{"compound": "elementary step Si₂H₆* + Cl* → SiH₃SiH₂* + HCl* on Si/Ti-terminated Ti₅Si₃(0001)", "method": "rev-vdW-DF2", "remark": "the program warned about an electronic state; a much lower path may exist", "TS Si···H distance (bond cleavage) [angstrom]": 1.97, "r(H···Cl) of the newly forming bond in the transition structure [angstrom]": 1.43, "magnitude of the TS imaginary frequency with the slab atoms held fixed [cm-1]": 555, "q_ads(TS), net Bader charge [e]": -0.97, "zero-point energy correction to the forward activation energy [eV]": -0.07}
{"compound": "Si₃H₈(a) → SiH₃SiH₂SiH₂(a) + H(a) on Si-terminated t-MoSi₂(112) predosed to a coverage of 6.5 Br atoms/nm²", "system": "1.24 nm² cell", "method": "rev-vdW-DF2", "remark": "the layer has a lower arrangement that the search missed; the surface itself rearranges; the layer rearranges into a higher form than its reference, and a lower one may exist", "TS Si···H distance (bond cleavage) [angstrom]": 1.81, "magnitude of the TS imaginary frequency with the slab atoms held fixed [cm-1]": 672, "q_ads(TS), net Bader charge [e]": -0.17, "zero-point energy correction to the forward activation energy [eV]": -0.07}